Q: What does DFT-PBE give for a (100) film of MoPt (approximately 9 Å in thickness, {0001}-oriented in the parent hexagonal frame, titanium in place of the outermost molybdenum)?
A: The density of states within about 0.2 eV of the Fermi level is 1.207 states/eV per atom.